{"formula": "tetragonal Ag₂BeSiS₄", "sg": "I4̄, no. 82", "case": "silver vacancy (V_Ag), 2c position, (x, y, z) = (0, 0.5, 0.25)", "xc": "DD-RSH-CAM", "remark": "further charges may be stable", "(+1/-1) thermodynamic transition level above the valence band edge [eV]": 0.42, "(+1/-1) thermodynamic transition level below the conduction band edge [eV]": 3.51}
{"formula": "monoclinic CoPd₂Te₆", "sg": "C2/m, no. 12", "xc": "r2SCAN+rVV10", "DOS at the Fermi level (SOC included) [per eV per atom]": 0.34}
{"formula": "trigonal PtP₂O₆F₂", "sg": "P3̄, no. 147", "xc": "r2SCAN+rVV10", "E_exf per unit area [meV Å⁻²]": 13.9, "energy of exfoliation [meV/atom]": 25, "ionisation energy I of the free-standing layer [eV]": 8.01}
{"formula": "InGaN2", "sg": "I-42d", "case": "C on N's site", "xc": "hybrid DFT (HSE06)", "remark": "further charges may be stable", "(+3/0) thermodynamic transition level above the valence band edge [eV]": 0.25, "(+3/0) thermodynamic transition level below the conduction band edge [eV]": 1.25, "(0/-1) thermodynamic transition level above the valence band edge [eV]": 0.84, "(0/-1) thermodynamic transition level below the conduction band edge [eV]": 0.66}
{"formula": "polar orthorhombic ZrO₂", "case": "substitutional molybdenum impurity at the zirconium site (Mo_Zr)", "xc": "DD-RSH-CAM", "remark": "further charges may be stable", "(+2/+1) thermodynamic transition level above the valence band edge [eV]": 2.75, "(+2/+1) thermodynamic transition level below the conduction band edge [eV]": 3.69, "(+1/0) thermodynamic transition level above the valence band edge [eV]": 2.92, "(+1/0) thermodynamic transition level below the conduction band edge [eV]": 3.53, "(0/-1) thermodynamic transition level above the valence band edge [eV]": 4.18, "(0/-1) thermodynamic transition level below the conduction band edge [eV]": 2.26}
{"formula": "InAsS4", "sg": "I-4", "case": "interstitial As", "xc": "hybrid DFT (HSE06)", "remark": "further charges may be stable", "(+3/+2) thermodynamic transition level above the valence band edge [eV]": 0.49, "(+3/+2) thermodynamic transition level below the conduction band edge [eV]": 2.44, "(+2/+1) thermodynamic transition level above the valence band edge [eV]": 0.92, "(+2/+1) thermodynamic transition level below the conduction band edge [eV]": 2.02, "(+1/0) thermodynamic transition level above the valence band edge [eV]": 1.43, "(+1/0) thermodynamic transition level below the conduction band edge [eV]": 1.50}
{"formula": "rhombohedral CaMg₃(CO₃)₄", "sg": "R32, no. 155", "case": "substitutional manganese impurity at the magnesium site (Mn_Mg)", "xc": "r2SCAN with HSE06 band edges", "(+2/+1) thermodynamic transition level above the valence band edge [eV]": 0.91, "(+2/+1) thermodynamic transition level below the conduction band edge [eV]": 6.12, "(+1/0) thermodynamic transition level above the valence band edge [eV]": 2.10, "(+1/0) thermodynamic transition level below the conduction band edge [eV]": 4.94, "(0/-1) thermodynamic transition level above the valence band edge [eV]": 6.24, "(0/-1) thermodynamic transition level below the conduction band edge [eV]": 0.79}
{"formula": "alpha-SrAl₂O₄", "case": "substitutional praseodymium impurity at the strontium site (Pr_Sr), 2a site at (0.2, 0, 0.03)", "xc": "r2SCAN with HSE06 band edges", "remark": "further charges may be stable", "non-4f unpaired-electron count for net charge +1": 0.00, "non-4f unpaired-electron count for net charge 0": 1}
{"formula": "A15 Mo₃Al", "case": "Ru at infinite dilution", "xc": "DFT (r2SCAN)", "remark": "it replaces Mo; with a chemical potential of -0.2 eV for the replaced atom", "solution energy relative to the elemental solute [eV]": -0.07}
{"formula": "Zn₀.₃₇₅Cu₀.₆₂₅WO₄", "sg": "P2/c, no. 13", "case": "chemically disordered alloy", "xc": "DFT (r2SCAN)", "remark": "The cell didn't keep the structure that is given, since it was strained by 5%, so its values are those of a distorted form", "mixing enthalpy ΔH_mix [meV/atom]": 5.5, "mixing enthalpy interaction parameter [eV per shared site]": 0.141, "net magnetic spin moment μ_spin [μB per atom]": 0.00, "mass density [g/cm³]": 7.82, "unit-cell volume increase over the Vegard value [%]": 0.2}
{"formula": "hexagonal LaMgPd(112̄0) slab", "sg": "P6̄2m, no. 189", "case": "terminated by 2 Mg over 3 Pd and, on the other side, terminated by Mg over 2 La", "xc": "DFT (r2SCAN)", "avg. surface energy γ_s [J m⁻²]": 0.92, "mean tensile surface stress averaged over in-plane directions [N/m]": 0.9}
{"formula": "alpha-AlF3", "sg": "R-3c", "case": "interstitial Li, in the growth that favours it most", "xc": "r2SCAN with HSE06 band edges", "remark": "further charges may be stable", "ΔH_f (E_F = E_VBM + E_g/2) [eV]": -1.13}
{"formula": "orthorhombic TlAgTe", "sg": "Pnma, no. 62", "case": "interstitial hydrogen atom (Hᵢ), in the growth limit that most favours this defect", "xc": "r2SCAN+rVV10 with HSE06 band edges", "ΔH_f (E_F = E_VBM + E_g/2) [eV]": 1.62}
{"formula": "tetragonal Tm₂Mn₃Si₅(110) slab", "sg": "P4/mnc, no. 128", "case": "terminated by Tm over Si and Mn", "xc": "DFT (r2SCAN)", "WF [eV]": 3.71}
{"formula": "monoclinic ordered SnSe₀.₇₅S₀.₂₅(101̄) slab", "sg": "Pm, no. 6", "case": "terminated by Se over Sn, from the bulk band edges", "xc": "r2SCAN+rVV10", "IP [eV]": 5.72}
{"formula": "hexagonal Sc₅Sn₃(101̄1) slab", "sg": "P6₃/mcm, no. 193", "case": "terminated by Sc over Sn", "xc": "DFT (r2SCAN)", "WF [eV]": 3.47}
{"formula": "tetragonal ZrV₂Ga₄", "sg": "I4/mmm, no. 139", "case": "neutral vanadium vacancy (Vac_V), at the V-rich extreme", "xc": "DFT (r2SCAN)", "formation energy of the unrelaxed defect [eV]": 2.28, "ΔM_net [μB]": 2.2}
{"formula": "tetragonal CaAu₂O₄", "sg": "I4₁/a, no. 88", "case": "substitutional chlorine impurity at the oxygen site (Cl_O)", "xc": "DD-RSH-CAM", "(+1/0) thermodynamic transition level above the valence band edge [eV]": 3.01, "(+1/0) thermodynamic transition level below the conduction band edge [eV]": 1.15, "(0/-1) thermodynamic transition level above the valence band edge [eV]": 3.45, "(0/-1) thermodynamic transition level below the conduction band edge [eV]": 0.71}
{"formula": "monoclinic Cu₂MgSiTe₃S", "sg": "Cm, no. 8", "case": "sulfur vacancy (V_S), in the growth limit that most favours this defect", "xc": "r2SCAN+rVV10 with HSE06 band edges", "ΔH_f (E_F = E_VBM + E_g/2) [eV]": 1.63}
{"formula": "rhombohedral NaZr₂AsTe₂(101̄1) slab", "sg": "R3̄m, no. 166", "case": "terminated by Te over Zr and As", "xc": "r2SCAN+rVV10", "WF [eV]": 5.02}
{"formula": "monoclinic In₂Te₅", "sg": "C2/c, no. 15", "xc": "hybrid DFT (HSE06)", "calculated monolayer band gap [eV]": 1.79}
{"formula": "orthorhombic Pr₅Ni₆In₁₁(110) slab", "sg": "Cmmm, no. 65", "case": "terminated by In over Pr and Ni and, on the other side, terminated by Pr over Ni", "xc": "DFT (r2SCAN)", "avg. surface energy γ_s [J m⁻²]": 1.20, "mean tensile surface stress averaged over in-plane directions [N/m]": 1.6}
{"formula": "triclinic YVSeS₃", "sg": "P1̄, no. 2", "xc": "r2SCAN+rVV10", "vertical distance between the top and bottom atoms of a layer [Å]": 5.51, "interlayer d-spacing of the bulk [Å]": 6.98, "shortest interatomic distance between layers [Å]": 3.51}
{"formula": "monoclinic InGaZnO₄", "sg": "P2/m, no. 10", "case": "substitutional nitrogen impurity at the oxygen site paired with the zinc vacancy (N_O–V_Zn), compositionally ordered alloy", "xc": "DFT (r2SCAN)", "remark": "the host may rearrange around N_O–v_Zn(+1); the host may rearrange around N_O–v_Zn(0); N_O–v_Zn can rearrange into a lower defect", "metastable (+1/0) thermodynamic transition level above the valence band edge [eV]": 1.38}
{"formula": "Bi8Se9", "sg": "R-3m", "case": "(0001) surface, ending in Bi over Bi and, on the other side, ending in Se over Bi, Se, Bi, Se, Se, Bi, Se, Bi, Se and Se", "xc": "r2SCAN+rVV10", "avg. surface energy γ_s [J m⁻²]": 0.20, "E_cleav [meV Å⁻²]": 25.0, "mean tensile surface stress averaged over in-plane directions [N/m]": 0.7}
{"formula": "c-Si", "case": "substitutional platinum paired with substitutional antimony (Pt_Si–Sb_Si)", "xc": "DFT (r2SCAN)", "remark": "at or just beyond a band edge in HSE06", "(+2/+1) thermodynamic transition level above the valence band edge [eV]": -0.12}
{"formula": "monoclinic Ba₂ZnAsN(001) slab", "sg": "P2₁/m, no. 11", "case": "terminated by Ba over As", "xc": "r2SCAN+rVV10", "Δz of surface Ba (positive away from the slab center) [Å]": -0.06}
{"formula": "hexagonal TiP(101̄1) slab", "sg": "P6₃/mmc, no. 194", "case": "terminated by Ti over P", "xc": "DFT (r2SCAN)", "WF [eV]": 3.20}
{"formula": "rhombohedral KAsF₆", "sg": "R3̄m, no. 166", "case": "fluorine vacancy (V_F)", "xc": "hybrid DFT (HSE06)", "(+1/0) thermodynamic transition level above the valence band edge [eV]": 4.29, "(+1/0) thermodynamic transition level below the conduction band edge [eV]": 3.67, "(0/-1) thermodynamic transition level above the valence band edge [eV]": 5.54, "(0/-1) thermodynamic transition level below the conduction band edge [eV]": 2.42}
{"formula": "sapphire (Al₂O₃)", "case": "substitutional germanium impurity at the aluminum site paired with a substitutional magnesium impurity at the aluminum site (Ge_Al–Mg_Al)", "xc": "PBE0", "binding energy E_b for Ge_Al (q = +1) + Mg_Al (q = 0) -> (Ge_Al-Mg_Al) (q = +1) (positive if bound) [eV]": 0.10, "binding energy E_b for Ge_Al (q = +1) + Mg_Al (q = -1) -> (Ge_Al-Mg_Al) (q = 0) (positive if bound) [eV]": 0.59, "binding energy E_b for Ge_Al (q = -1) + Mg_Al (q = -1) -> (Ge_Al-Mg_Al) (q = -2) (positive if bound) [eV]": -0.37}
{"formula": "rhombohedral SrC₂O₂N₂", "sg": "R3c, no. 161", "case": "oxygen on the nitrogen site (O_N), Wyckoff site 18b, x = 0.04, y = 0.13, z = 0.38", "xc": "r2SCAN with HSE06 band edges", "no-phonon line energy for hole trapping by the defect in charge state -1 [eV]": 3.80, "relaxation energy E_rel (hole capture, initial charge -1) [eV]": 2.50, "mean phonon energy ħω for hole capture at q = -1 [meV]": 59, "lower bound on the HR factor for hole capture at charge -1": 42.4, "classical hole capture barrier (q = -1) [eV]": 0.17, "emission peak energy for radiative hole capture in charge state -1 [eV]": 1.31}
{"formula": "monoclinic Ba₃Pt₂O₇(010) slab", "sg": "Cc, no. 9", "case": "terminated by BaO over BaPt", "xc": "DFT (r2SCAN)", "WF [eV]": 3.63}